Calculated properties

Task: estimate the r2SCAN+D3(BJ) result for a sheet of InSb2Te4 (two layers, turned 180°, Te over Te).
Answer: unit cell dimension a 4.285 angstrom, mean nearest-neighbor separation 3.027 angstrom, geometric thickness (center to center of the outermost atoms) 25.83 angstrom and distance between the centres of the two layers 14.84 angstrom

Task: estimate the PET-OMat-S (machine-learned potential) result for Y₄AgAuMg₂ (P4/nmm) (superlattice period 2 + 2).
Answer: volume per atom 25.3 A^3/atom

Task: estimate the PBEsol result for ZrCuSiAs-type LaZnAsO (P4/nmm).
Answer: volume per atom 18.4 A^3/atom

Task: estimate the HISS result for CuPtAl₃ (P2/m) (superlattice period 1 + 1).
Answer: density of states N(E) averaged over approximately EF ± 0.4 eV 0.152 states/eV per atom

Task: estimate the PBEsol result for Ba₂H₂O₂BrCl (P3m1) (superlattice period 2 + 2) (remark: doubtful).
Answer: directional harmonic mean hole mass ⟨1/mh*⟩⁻¹ 4.964 m_e

Task: estimate the HSE06 result for ZrNbMo₂Si₂ (Pmn2₁).
Answer: volume per atom 15.9 A^3/atom

Q: What does HSE06 give for AuRhS₂ (P2/c)?
A: The calculated electronic band gap is 1.02 eV.

Q: What does HSE06 give for PbSnTeSe (Pc) (superlattice period 2 + 2)?
A: The calculated electronic band gap is 0.77 eV.